[DFT (r2SCAN)] Pd11AgSn2Te4 (#99): calculated density = 9.67 g cm⁻³, energy above the lowest-energy combination of other phases = 125 meV/atom, cohesive energy (E_coh) = 3.83 eV/atom, DOS at E_F = 0.52 per eV per atom
[hybrid DFT (HSE06)] SiH2S (Amm2): computed bandgap = 3.95 eV